According to HSE06-D3(BJ)//r2SCAN+rVV10, the etch step *Ga + *AsH2 + HCl(g) → *Ga-Cl + AsH3(g) (HCl turning AsH2 into AsH3; once the site has reacted with 2 HCl) on bare GaAs(110) (1.35 nm² cell) (remark: not checked against measurements; a better way to the gas may need less; a lower path may exist) has an effective activation energy Ea,eff (largest rise from any state to any subsequent state, desorption included) of 1.48 eV.
At the optB88-vdW//rev-vdW-DF2 level, SiH2I2* → SiHI2* + H* on the Si-terminated CoSi2(111) surface with 0.7 iPr-DAD/nm² preadsorbed (1.49 nm² cell, iPr-dad: 1,4-diisopropyl-1,4-diazabutadiene) (remark: the same calculation in rev-vdW-DF2 missed its lab check on clean surfaces' barriers; the saddle is mainly another motion than the bond's breaking) shows a barrier height from the adsorbed reactant to the transition state of 0.42 eV, a reverse Ea relative to isolated adsorbed products of 1.54 eV and a transition-state energy relative to the gas-phase reactant of -0.39 eV.
According to HSE06 on r2SCAN geometries, an O atom (bonded to 2 Ga and 1 Zn; 3.32 Å from the defect) at an O vacancy (charge +2; the missing O was bonded to 1 In, 1 Ga and 1 Zn; nearest metals Ga at 2.4 Å, Zn at 2.6 Å, In at 2.6 Å, Ga at 2.8 Å and Ga at 2.9 Å) in amorphous phase of In-Ga-Zn-O with 1:4:1 cation stoichiometry (remark: such values missed their lab check; a learned potential made the glass; the sign means little, as η is near 1) has a NQCC C_Q for ¹⁷O of -5.74 MHz.
At the r2SCAN on r2SCAN+rVV10 geometries level, the reaction Si-O + HCl → Si-Cl + H-O of one molecule with one Si-O bond in amorphous SiOCN with 11% H (modelled as Si40O40N18C10H14) (at one 1.6 Å bond picked as typical, with the attacked Si bonded to 4 O, and the leaving O to 2 Si at an angle of 142° to the bond) (remark: barely checked against measurements; the glass is a bond-switching model; probably about 0.2 eV too low, to judge by coupled cluster on molecules; the attacked bond doesn't fully break) shows a transition-state energy relative to the gas-phase molecule and pristine glass of 1.87 eV and an energy barrier relative to the most stable pre-reaction complex at the bond of 1.82 eV.
According to PBEsol ΔSCF on r2SCAN+rVV10 geometries, a surface Cu atom (bonded to 2 O, and to Cl of the adsorbate; level with the adsorbate-free surface's top heavy atom) beside reacted Si2Cl6 (split into Cl4Si2 (on Cu and O) and 2 × Cl (on Cu)) on clean Cu2O(111) (coverage = 0.81/nm2) (remark: its lab check passed, but had no case like this; another termination may be more stable; the surface is metastable, as it has a lower form; its calibration, in a metal, may not carry over; other products may be lower; less sure, as electrons probably drifted into a level that the hole pulls down; less sure for a transition metal in a compound) has a Cu 2p3/2 BE (vs. E_vac of the adsorbate-free surface, one-point calibration to experiment) of 937.17 eV.
At the r2SCAN ΔSCF on r2SCAN+rVV10 geometries level, a C atom (bonded to 3 H and N; one of 8 alike) of intact adsorbed Zr(NMe2)4 on hydroxylated monoclinic HfO2(-111), with 2.3 terminal OH and 2.3 bridging OH per nm² (coverage 0.76 per nm²) (remark: not checked against measurements; at best metastable, as a reacted form is lower) shows a core-electron binding-energy shift, C 1s, relative to C bonded to 3 H and N in Zr(NMe2)4 gas, averaged over 8 such sites of -0.81 eV, an initial-state part of the C 1s shift (relative to C bonded to 3 H and N in gaseous Zr(NMe2)4, a mean over 8 such atoms) of 0.37 eV and a final-state contribution to the C 1s core-level binding-energy shift relative to C bonded to 3 H and N in gas-phase Zr(NMe2)4, averaged over 8 such atoms of -1.18 eV.
According to rev-vdW-DF2, Al(C2H5)3 adsorbed on Al/Cu-terminated θ-CuAl2(101) (remark: this method missed its lab check; some starts fell apart, so it may be short-lived) has an adsorption energy, with more negative values meaning stronger binding of -1.17 eV and a formation energy relative to Al(s), CH4(g) and H2(g) of 3.24 eV.
According to HSE06 on r2SCAN geometries, a Zn atom (bonded to 5 O at 2.00 to 2.17 Å) in amorphous phase of In-Ga-Zn-O with 5:1:6 cation stoichiometry (quenched sample no. 5, free of defects) (remark: such values missed their lab check; a learned potential made the glass; the sign means little, as η is near 1) has a ⁶⁷Zn quadrupolar coupling constant C_Q of 21.1 MHz.
At the r2SCAN level, the recoil ejection of SiH2F from the surface of (111)-oriented Si slab with one Si-H bond per top atom, to which 3.5 HF per nm² is then added (surface-normal impulse toward the vacuum on all of SiH2F, linked to the slab by 1 Si–Si bond, its Si located 0.64 Å below the uppermost atom, 1.15 nm² cell at 0 K) (remark: Bader's method divides the host's own bonds unreliably) shows a net Bader charge of the kicked silicon atom prior to recoil of 2.04 e and an average Bader charge on the bonded Si neighbours prior to recoil of 0.58 e.
According to PBEsol ΔSCF on HSE06 geometries, a C atom (bonded to 4 Si at 1.86 to 1.92 Å; 2.4 Å from the defect's centre; 3.3 Å into the 4H-SiC from the interface at the C face (000-1) of 4H-SiC) at interstitial H (charge -1; 2.1 Å into the 4H-SiC from the interface at the C face (000-1) of 4H-SiC) in a stack of N-incorporated SiO2 on the polar surfaces of 4H-SiC (remark: atoms' shifts narrowly missed their lab check; one small model of the interface) has a C 1s core-level shift (CLS) referenced to the average binding energy inside the 4H-SiC with the defect absent of -0.38 eV, an initial-state component of the C 1s binding-energy shift, referenced to the average peak position inside pristine 4H-SiC of -0.41 eV and a C 1s final-state shift with respect to the mean line in the interior of pristine 4H-SiC of 0.03 eV.
According to PBEsol, the band of the Mo-N stretch of N bonded to Mo and three Ti (mixed with the symmetric Ti-N stretch of N bonded to Mo and three Ti; one mode per cell) at the reacting site after the step N-H* + MoO2Cl2 → N-MoO2Cl* + HCl on TiN(111) capped by a complete NH layer at the positions of the next N layer (supercell cross-section 0.9 nm²) (remark: such values missed their lab check in r2SCAN+rVV10; an idealized termination; the product may have lower forms) has a harmonic vibrational frequency of 801 1/cm.
At the r2SCAN+rVV10 level, Na/In co-doped rocksalt ZnO with 25% Na and 25% In on the cation sites (zero pressure, one Zn24Na12In12O48 SQS) (remark: the same calculation in HSE06 missed its lab check) shows a computed electronic band gap (counting any defect levels) of 1.7 eV.
According to r2SCAN on HSE06 geometries, a complex of a Ga atom occupying an Al lattice site and a missing N atom (GaAl–VN) in AlN (charge +2, spin 1/2, about Cs symmetry, nucleus: Al with 4 N at 1.88 to 1.89 Å, 3.13 Å from the atom with the most spin) has an aluminum-27 nuclear quadrupole coupling eQV_zz/h of 0.75 MHz and a local spin population from Voronoi analysis of 0.002 electrons.
At the r2SCAN+rVV10 level, an unsupported ultrathin film of rutile-phase GeO2 (P42/mnm) consisting of 6 cation planes parallel to (101) (2×1 lateral supercell (A = 46 Å²), top and bottom surfaces each carrying 5 HF) (remark: the same calculation in HSE06 missed its lab check; some molecules are loosely bound and turn easily; sensitive to the arrangement of H; the k-mesh can miss a band edge) shows an ionization energy from the bulk VBM at the surface with the higher vacuum level of 8.13 eV and a bulk-referenced IP of the surface with the lower vacuum energy of 7.61 eV.
At the HSE06+D3(BJ) level, a V_N defect in the vicinity of the interface between hBN and the WSe2 monolayer (5.1 Å into the h-BN from interface 1, at a site bonded to 3 B) (remark: one site in one model; shallow levels aren't counted; includes a wider rearrangement of the stack) shows an energetically favoured charge state with the Fermi level at the valence-band maximum of single-layer WSe2 of 1 e and an energetically most favourable defect charge with the Fermi level at the CB edge of a single WSe2 layer of 0.00 e.
At the r2SCAN+rVV10 level, AlN:Ca,Zr (8.33 and 8.33 cat%, respectively), layered hexagonal structure with the layers fixed flat (in-plane lattice fixed to that of wurtzite (0001) at +1% biaxial strain, one Al40Ca4Zr4N48 special quasirandom structure) shows an ECN(N) of 3.5 and an average bond length of N of 1.884 angstrom.
At the PBEsol level, the band of the scissor of NH2 bonded to Hf and Si (mixed with the scissor of NH2 bonded to Hf; scissor of NH2 bonded to Si; 2 modes per cell) at the reacting site before the step N-H* + N-Hf(NH2)3* → (N)2Hf(NH2)2* + NH3 (earlier: HfCl4 binds at N-H and loses Cl as HCl, then NH3 replaces the grafted group's Cl with NH2, releasing HCl (three times)) on (0001) face of beta-Si3N4 carrying 6.0 NH2 sites and 6.0 NH sites per nm² (supercell cross-section 1.5 nm²) (remark: not checked against measurements) shows an IR band intensity per simulation cell (electric field along the surface normal) of 6.4 km/mol.
According to r2SCAN, NbN in Fm-3m, no. 225 ((111) equi-biaxial tensile straining with free Poisson relaxation perpendicular to the plane) (remark: in r2SCAN the structure is unstable, or nearly so, even before it's strained) has an initial biaxial modulus of 309 GPa.
According to binary-encounter-Bethe (BEB) theory on G0W0 levels//ωB97X-D3(BJ), gaseous CHBrI2 (name: bromodiiodomethane) (remark: not checked against measurements) has a total electron-impact ionization cross section at 70 eV of 17.4 Å², a total electron-impact ionization cross section at 100 eV of 16.0 Å², a total electron-impact ionization cross section at 200 eV of 11.7 Å², a total electron-impact ionization cross section at 500 eV of 6.46 Å² and a total electron-impact ionization cross section at 1000 eV of 3.81 Å².
According to RPBE + transition-state theory with a kT/h prefactor, an O vacancy near the interface of orthorhombic HfO2(100) on amorphous SiO2 (1.9 Å into the amorphous SiO2 from interface 1, total charge 0, reaction: Si-Si + H2 → Si-H + H-Si) (remark: one path at one site in one model; may include a change elsewhere in the stack; the products have a lower arrangement; not checked against measurements) has a log10 of the reverse-reaction rate per second with zero-point vibrational energy correction, 125 °C of -8.2 and a log10 of the reverse-reaction rate per second with zero-point vibrational energy correction, 400 °C of 0.7.
According to r2SCAN+rVV10, the reaction C=C + NH3 → C(NH2)-CH of one molecule with one C=C bond in hydrogenated amorphous carbon with 36 atomic percent hydrogen (simulated as C96H54) (C=C bond length 1.32 Å (typical site), attacked C coordination 3 C, partner C coordination 3 C at angles of 116° and 126° to the bond) (remark: not checked against measurements; the glass is a bond-switching model) has a pre-reactive complex energy relative to the separated reactants (free molecule and empty glass) of -0.47 eV.
According to transition-state theory on r2SCAN+rVV10, an isolated Zn adatom at the A step of stepped Al(111) (square microfacet) (remark: this method missed its lab check on barriers; only a scale, as the barrier is under 3 kT) has a rate constant k(25 °C) per path for terrace hops of 2.9e+11 s⁻¹, a rate constant k(100 °C) per path for terrace hops of 4e+11 s⁻¹, a rate constant k(250 °C) per path for terrace hops of 5.8e+11 s⁻¹ and a rate constant k(400 °C) per path for terrace hops of 7.2e+11 s⁻¹.
According to RPBE, B diffusion along the coincident-site Cu(111)/TaN(0001) heterointerface (N-terminated, WC-type TaN) (4:3 coincidence cell, rotation angle 30°, TaN strained by -0.6% and -0.6%) (remark: the same calculation in r2SCAN missed its lab check; an idealized interface) has a ΔE_sub of B relative to the most stable B state there of 0.01 eV and an energy of the B interstitial relative to the lowest-energy B configuration there of 0.00 eV.
At the PBEsol on HSE06 geometries level, a complex of a La atom occupying an Al lattice site and a Zn atom occupying an Al lattice site (LaAl–ZnAl) in alpha-Al2O3 in R-3c, no. 167 (charge 0, spin 1/2, about C1 symmetry, nucleus: O with 4 Al at 1.85 to 1.98 Å, 2.54 Å from the atom with the most spin) shows an isotropic ¹⁷O HFCC of -3.47 MHz, a ¹⁷O anisotropic HFCC A_aniso (A∥ = A_iso + 2A_aniso) of -7.66 MHz, a ¹⁷O quadrupole coupling constant of 1.89 MHz and a local spin population from Voronoi analysis of 0.046 electrons.
At the RPBE level, a single Sb adatom on the Rh(111) surface (non-reacted adsorption configuration) (remark: the same calculation in r2SCAN+rVV10 missed its lab check) shows a binding energy relative to the free atom (positive = bound) of 3.98 eV.
According to r2SCAN, an O atom (bonded to 4 Zn; 3.46 Å from the defect) at an O vacancy (charge +2; the missing O was bonded to 4 Zn; nearest metals Zn at 1.6 Å, Zn at 1.9 Å, Zn at 2.2 Å, Zn at 2.5 Å and Zn at 3.1 Å) in a-Ga-Zn-O (cation ratio Ga:Zn = 1:5) (remark: such values missed their lab check; a learned potential made the glass; includes a lasting rearrangement of the glass) has a NQCC C_Q for ¹⁷O of -2.17 MHz and an EFG asymmetry parameter η of 0.75.
According to r2SCAN+rVV10, a free-standing ZrO2 slab (parent phase: polar orthorhombic Pca21, orientation: (101), cation layers: 7) (polar axis: c, adsorbates: none) (remark: not checked against measurements; it may have no barrier to the lower form; only metastable) has an out-of-plane distance between metal-ion layers 1 and 2, numbered from the positively poled face of 1.823 angstrom and an out-of-plane distance between metal-ion layers 2 and 3, numbered from the positively poled face of 1.778 angstrom.
According to r2SCAN, a Ga atom (bonded to 4 O; 2.82 Å from the defect) at an O vacancy (charge +2; the missing O was bonded to 2 In, 1 Ga and 1 Zn; nearest metals Zn at 2.0 Å, Ga at 2.5 Å, In at 2.6 Å, In at 2.7 Å and Ga at 2.8 Å) in amorphous phase of In-Ga-Zn-O with 2:1:2 cation stoichiometry (remark: such values missed their lab check; a learned potential made the glass) has a quadrupole interaction constant C_Q of the ⁷¹Ga nucleus of 14.7 MHz and an EFG asymmetry parameter η of 0.44.
According to r2SCAN on r2SCAN+rVV10 geometries, a C atom (in C8H23N2Si; bonded to 3 H and C; one of 4 alike) of reacted SiH2(NEt2)2 (turned into C8H23N2Si (with H from the slab, on Ga and O)) on OH-terminated amorphous InGaZnO4 (6.9 OH nm⁻²) (coverage = 0.43/nm2) (remark: one small patch, and a learned potential made the glass; the surface is metastable, as it has a lower form; other products may be lower) has a Bader atomic charge q(C) in the electronic ground state of -0.08 e, a Bader charge on C in the core-hole state, including the charge of the hole of -1.13 e, a gain in QTAIM electron population of the adsorbate due to the core hole (exaggerates the charge transfer) of 0.09 and a range (max − min) of C 1s shifts over like atoms in the initial-state approximation of 0.20 eV.
According to ωB97X-D3(BJ), an intermediate minimum on the potential energy surface for the gas-phase ligand exchange RhCl3 + Ga(CH3)3 → Rh(CH3)Cl2 + Ga(CH3)2Cl (spin multiplicity 1, containing both the breaking and the forming bonds) has an internuclear distance R(Rh–Ga) of the additional bond between the two reactant fragments of 2.42 angstrom, a Rh–Ga Mayer BO (additional inter-reactant bond) of 0.34, an internuclear distance R(Rh–C) of the additional bond between the two reactant fragments of 2.44 angstrom, a Rh–C Mayer BO (additional inter-reactant bond) of 0.40 and a total Hirshfeld charge of the reactant 1 fragment of -0.20 e.
At the r2SCAN level, an In atom (bonded to 5 O; to 6 O without the defect; 2.81 Å from the defect) at an O vacancy holding one H (charge +1; as H on metal; the missing O was bonded to 4 In; nearest metals In at 2.0 Å, In at 2.3 Å, In at 2.4 Å, In at 2.8 Å and In at 4.0 Å) in In2O3 in the amorphous phase (remark: such values missed their lab check, which had only other elements; a learned potential made the glass) shows a ¹¹⁵In NMR quadrupolar coupling parameter C_Q of 314 MHz and an EFG asymmetry parameter η of 0.52.
At the RPBE level, diffusion of the pair of substitutional As and a vacancy on Si sites along the coincidence interface of C54 TiSi2(001) with Si-terminated 3C-SiC(111) (SiC strained 1.6% and 1% to fit a 3:7 ratio of surface cells at 10.7° rotation, in the setting with a shortest and c longest) (remark: the same calculation in r2SCAN missed its lab check; an idealized interface) shows a ΔE_seg (reference: same defect in bulk TiSi2, negative = segregation favored) of -1.93 eV.